First-principles data

GGA-PBEsol predicts that the band of the bend of OH bonded to three Al (the 3rd highest in wavenumber of 4 such; one mode per cell) at the reacting site after the step O-H* + SiMe3(NMe2) → O-SiMe3* + HNMe2 on hydroxylated α-Al2O3(1-102) surface with 4.1 terminal and 4.1 bridging OH groups per nm² (A_cell = 1.2 nm²) (remark: not checked against measurements; the product may have lower forms) has an infrared band strength per cell for out-of-plane polarisation of 9.5 km/mol.

r²SCAN+rVV10 gives the band of the bend of SiH bonded to two Si (mixed with the bend of H bonded to two Si; the lower in wavenumber of 2 such; one mode per cell) at the reacting site after the step H* + H* → H2(g) (with both atoms from the first of two neighbouring top atoms that aren't dimerised (SiH-H and SiH-H); each site atom also has an outer H) on H-terminated Si(001)-(2×1) (A_cell = 2.4 nm²) (remark: not checked against measurements; the product may have lower forms) an infrared band strength per cell for out-of-plane polarisation of 0.1 km/mol.

rev-vdW-DF2 gives the band of the symmetric Ru-C stretch of CH bonded to two C and Ru (one mode per cell) at the reacting site after the step Ru(EtCp)2 → C14H17Ru* + H* (Ru(EtCp)2 dissociates at a C-H bond of an ethyl's CH3) on bare Ir(111) surface (A_cell = 1.0 nm²) (remark: not checked against measurements; the product may have lower forms) an infrared band strength per cell for out-of-plane polarisation of 9.8 km/mol.

rev-vdW-DF2 gives the band of the antisymmetric N-C stretch of CH2 bonded to C and N (mixed with the rock of CH3 bonded to C; one mode per cell) at the reacting site after the step O-H* + SiMe3(NEt2) → O-SiMe2(NEt2)* + CH4 on α-cristobalite SiO2(101) with 4.9 single silanols per nm² (1.6 nm² cell) (remark: not checked against measurements; the product may have lower forms) an infrared band strength per cell for out-of-plane polarisation of 0.0 km/mol.

GGA-PBEsol gives the band of the symmetric N-C stretch of CH3 bonded to N (one mode per cell) at the reacting site before the step NMe2* → NMe* + CH3* (earlier: NMe2 is adsorbed alone) on bare Mo(110) surface (A_cell = 1.1 nm²) (remark: not checked against measurements) an infrared band strength per cell for out-of-plane polarisation of 6.5 km/mol.

GGA-PBEsol predicts that the band of the rock of CH3 bonded to N (the 2nd highest in wavenumber of 4 such; one mode per cell) at the reacting site after the step SiMe3(NMe2) → SiMe3* + NMe2* on unpassivated Ge(100) reconstructed into asymmetric dimers with p(2×2) periodicity (A_cell = 1.3 nm²) (remark: not checked against measurements; the product may have lower forms; rough, from few k-points) has a sum of the two in-plane components of the infrared intensity per cell of 160 km/mol.

r²SCAN+rVV10 predicts that the band of the bend of OH bonded to Ga (the lower in wavenumber of 2 such; one mode per cell) at the reacting site before the step O-H* + TiCl4 → O-TiCl3* + HCl on amorphous InGaZnO4 with 6.9 OH per nm² (1.2 nm² cell) (remark: not checked against measurements; one small patch, and a learned potential made the glass) has an infrared band strength per cell for out-of-plane polarisation of 25 km/mol.

GGA-PBEsol gives the band of the symmetric C-H stretch of CH3 bonded to N (8 modes per cell) at the reacting site after the step Hf(NMe2)4 → Hf(NMe2)3* + NMe2* on bare GaN(10-10) surface with no adsorbates (A_cell = 1.0 nm²) (remark: not checked against measurements; the product may have lower forms) an infrared band strength per cell for out-of-plane polarisation of 130 km/mol.